Computed values

We ran DFT-PBEsol on BaPtGe2 (space group #63) and found that its logarithmic mean energy of the phonons that couple is 10.7 meV, its London penetration depth without defects is 61 nm, its coherence length without defects is 216 nm, its spread of the superconducting gap over the Fermi surface is 46 % and its product of λ and the phonons' mean square energy is 106 meV².

We ran DFT-PBEsol on RuSn2 (space group Fm-3m) and found that its logarithmic mean energy of the phonons that couple is 8.8 meV, its London penetration depth without defects is 51 nm, its coherence length without defects is 38 nm, its spread of the superconducting gap over the Fermi surface is 27 % and its product of λ and the phonons' mean square energy is 155 meV².

When BaCuP (space group #194) is calculated with DFT-PBEsol, the logarithmic mean energy of the phonons that couple is 15.1 meV and the product of λ and the phonons' mean square energy is 68 meV².

We ran DFT-PBEsol on LaBe2Al (space group #160) and found that its logarithmic mean energy of the phonons that couple is 17.9 meV, its London penetration depth without defects is 69 nm, its coherence length without defects is 1342 nm and its product of λ and the phonons' mean square energy is 353 meV².

When CrB-type YGe is calculated with DFT-PBEsol, the logarithmic mean energy of the phonons that couple is 16.9 meV and the product of λ and the phonons' mean square energy is 93 meV².

We ran DFT-PBEsol on Zr2TiAlH (space group #123) and found that its logarithmic mean energy of the phonons that couple is 18.9 meV, its London penetration depth without defects is 68 nm, its coherence length without defects is 85 nm, its spread of the superconducting gap over the Fermi surface is 41 % and its product of λ and the phonons' mean square energy is 374 meV².

When ordered Ta0.5Nb0.5 (space group #221) is calculated with DFT-PBEsol, the logarithmic mean energy of the phonons that couple is 13.4 meV, the London penetration depth without defects is 31 nm, the coherence length without defects is 36 nm, the spread of the superconducting gap over the Fermi surface is 22 % and the product of λ and the phonons' mean square energy is 273 meV².

We ran DFT-PBEsol on Li2Ge (space group P-3m1) and found that its logarithmic mean energy of the phonons that couple is 16.0 meV, its London penetration depth without defects is 37 nm, its coherence length without defects is 888 nm, its spread of the superconducting gap over the Fermi surface is 75 % and its product of λ and the phonons' mean square energy is 230 meV².

When MgHg2 (space group #139) is calculated with DFT-PBEsol, the logarithmic mean energy of the phonons that couple is 5.5 meV, the London penetration depth without defects is 35 nm, the coherence length without defects is 3636 nm and the product of λ and the phonons' mean square energy is 43 meV².

When CuS2 (space group #58) is calculated with DFT-PBEsol, the logarithmic mean energy of the phonons that couple is 18.2 meV, the London penetration depth without defects is 46 nm, the coherence length without defects is 1573 nm and the product of λ and the phonons' mean square energy is 218 meV².

We ran DFT-PBEsol on SrRh3Ga2 (space group #191) and found that its logarithmic mean energy of the phonons that couple is 10.4 meV, its London penetration depth without defects is 49 nm, its coherence length without defects is 188 nm, its spread of the superconducting gap over the Fermi surface is 164 % and its product of λ and the phonons' mean square energy is 106 meV².

When LaAgAl2 (space group #166) is calculated with DFT-PBEsol, the logarithmic mean energy of the phonons that couple is 12.1 meV, the London penetration depth without defects is 68 nm, the coherence length without defects is 218 nm, the spread of the superconducting gap over the Fermi surface is 41 % and the product of λ and the phonons' mean square energy is 160 meV².

We ran DFT-PBEsol on LiSc2Al (space group Fm-3m) and found that its logarithmic mean energy of the phonons that couple is 22.4 meV and its product of λ and the phonons' mean square energy is 152 meV².

When TiGa2Si (space group #139) is calculated with DFT (r2SCAN), the logarithmic mean energy of the phonons that couple is 20.7 meV, the London penetration depth without defects in r2SCAN is 62 nm, the coherence length without defects in r2SCAN is 93 nm, the spread of the superconducting gap over the Fermi surface in r2SCAN is 89 % and the product of λ and the phonons' mean square energy in r2SCAN is 393 meV².

When TiSiS (space group #139) is calculated with DFT-PBEsol, the logarithmic mean energy of the phonons that couple is 30.1 meV and the product of λ and the phonons' mean square energy is 284 meV².

When IrTe2 (space group #164) is calculated with DFT-PBEsol, the logarithmic mean energy of the phonons that couple is 9.9 meV, the London penetration depth without defects is 51 nm, the coherence length without defects is 132 nm, the spread of the superconducting gap over the Fermi surface is 37 % and the product of λ and the phonons' mean square energy is 124 meV².

We ran DFT-PBEsol on CaIrSn2 (space group #63) and found that its logarithmic mean energy of the phonons that couple is 12.4 meV and its product of λ and the phonons' mean square energy is 68 meV².

When Nb2W (space group #139) is calculated with DFT-PBEsol, the logarithmic mean energy of the phonons that couple is 15.0 meV, the London penetration depth without defects is 32 nm, the coherence length without defects is 300 nm, the spread of the superconducting gap over the Fermi surface is 55 % and the product of λ and the phonons' mean square energy is 208 meV².

When ScIr2Zn (space group #225) is calculated with DFT-PBEsol, the logarithmic mean energy of the phonons that couple is 12.6 meV, the product of λ and the phonons' mean square energy is 86 meV² and the thermodynamic critical field at 0 K is 0 mT.

We ran DFT-PBEsol on ullmannite-type PdSbS and found that its logarithmic mean energy of the phonons that couple is 17.8 meV, its London penetration depth without defects is 89 nm, its coherence length without defects is 611 nm and its product of λ and the phonons' mean square energy is 223 meV².

We ran DFT-PBEsol on TiAs2S2 (space group #166) and found that its logarithmic mean energy of the phonons that couple is 20.9 meV and its product of λ and the phonons' mean square energy is 189 meV².

When RaMg (space group Pm-3m) is calculated with DFT-PBEsol, the logarithmic mean energy of the phonons that couple is 8.5 meV and the product of λ and the phonons' mean square energy is 41 meV².

When CsCl-type YbAg is calculated with DFT-PBEsol, the logarithmic mean energy of the phonons that couple is 7.6 meV and the product of λ and the phonons' mean square energy is 15 meV².

When CaPtH3 (space group Pm-3m) is calculated with DFT-PBEsol, the logarithmic mean energy of the phonons that couple is 57.0 meV and the product of λ and the phonons' mean square energy is 2299 meV².

When RuCuBe2 (space group #225) is calculated with DFT-PBEsol, the logarithmic mean energy of the phonons that couple is 27.1 meV and the product of λ and the phonons' mean square energy is 275 meV².

We ran DFT-PBEsol on Hf3Zr3ReBi2 (space group P-62m) and found that its logarithmic mean energy of the phonons that couple is 6.0 meV, its London penetration depth without defects is 138 nm, its coherence length without defects is 7 nm, its spread of the superconducting gap over the Fermi surface is 30 % and its product of λ and the phonons' mean square energy is 170 meV².

We ran DFT-PBEsol on TiCu2Zn (space group #225) and found that its logarithmic mean energy of the phonons that couple is 14.7 meV and its product of λ and the phonons' mean square energy is 88 meV².

We ran DFT-PBEsol on IrInSn (space group F-43m) and found that its logarithmic mean energy of the phonons that couple is 9.4 meV, its London penetration depth without defects is 36 nm, its coherence length without defects is 636 nm, its spread of the superconducting gap over the Fermi surface is 50 % and its product of λ and the phonons' mean square energy is 80 meV².

We ran DFT-PBEsol on NaCl-type MoH and found that its logarithmic mean energy of the phonons that couple is 20.9 meV, its London penetration depth without defects is 33 nm, its coherence length without defects is 48 nm, its spread of the superconducting gap over the Fermi surface is 32 % and its product of λ and the phonons' mean square energy is 976 meV².

When PdGaSb (space group F-43m) is calculated with DFT-PBEsol, the logarithmic mean energy of the phonons that couple is 8.1 meV, the London penetration depth without defects is 40 nm, the coherence length without defects is 782 nm, the spread of the superconducting gap over the Fermi surface is 28 % and the product of λ and the phonons' mean square energy is 71 meV².

When Ti2AsSe (space group #187) is calculated with DFT-PBEsol, the logarithmic mean energy of the phonons that couple is 18.6 meV and the product of λ and the phonons' mean square energy is 168 meV².

When Lu2RhIr (space group #225) is calculated with DFT-PBEsol, the logarithmic mean energy of the phonons that couple is 11.9 meV and the product of λ and the phonons' mean square energy is 13 meV².